Calculated properties

| compound | space group | theory | result |
|---|---|---|---|
| H₂Kr | P4₂/mnm, tetragonal | rVV10 | average volume per atom 25 Å3/atom |
| HfNa₂O₆Te | R3̄, rhombohedral | CAM-B3LYP+SOC | calculated bandgap 8.3 eV |
| AgAlGa₄Te₈ | P4̄2m, tetragonal | SevenNet-l3i5+D3(BJ) (machine-learned potential) | B_0 36 GPa |
| LaLu₂NO₂ | P3̄m1, trigonal | DFT (PBEsol) | density of states within about 0.2 eV of the Fermi energy 0.195 states/eV per atom; Hill-averaged shear modulus G_H 116.0 GPa; aggregate Young's modulus Y (VRH) 280.1 GPa; elastic stiffness c11 318.7 GPa; elastic stiffness c12 70.79 GPa; elastic stiffness c13 96.23 GPa |